First-principles data

Task: estimate the DFT-PBEsol result for monoclinic Zr3MoC4 (C2/m) ([001] axis strained uniaxially by +1.5%).
Answer: length of lattice vector a 10.71 Å, lattice constant b 3.224 Å, lattice constant c 5.679 Å, crystallographic density Dx 7.194 g/cm³, mean nearest-neighbour distance 2.257 Å and d_min(C–first shell) 2.231 Å

Q: What does DFT (r2SCAN) give for monoclinic AgInCl4 (C2/m) (+0.75% isotropic strain within the (100) plane)?
A: The calculated Eg (direct) is 2.269 eV.

Q: What does MACE-MPA-0 (machine-learned potential) give for orthorhombic VNbO4 (Cmmm) (+2.4% isotropic strain within the (001) plane)?
A: The volume per atom is 12.0 Å3/atom.

Q: What does PET-MAD-S 1.6 (machine-learned potential) give for rhombohedral Tl3SbS3 (R3m)?
A: The formation energy from the elements is -0.47 eV per atom.